DFT results

formula  symmetry  system  theory  result
K2CdSiS4  #121  -  DFT-PBEsol  static k value 7
Ca3ScNSb2  #71  +1% strain applied along the [010] axis  HSEsol  calculated VBM–CBM gap 0.3 eV